DFT-HSE06 run on LaMoO₄ (C2/c, No. 15) finished: calculated minimum direct band gap = 1.42 eV, calculated E_g^SOC = 1.41 eV, crystallographic density D_x = 6.05 g/cm³, energy relative to competing phases = 19 meV atom⁻¹